compound & system & theory & remark & energy relative to AbCaB CaBcA stacking [meV per unit cell] \\
\hline
a parallel bilayer of Sb2Te3 midway between AbCaB CaBcA and AbCaB AbCaB stacking & sites lettered from the bottom, anions in capitals & HSE06-D3(BJ) on r2SCAN+rVV10 geometries & not checked against measurements; sensitive to the layer spacing, which this method didn't relax & 84.44 \\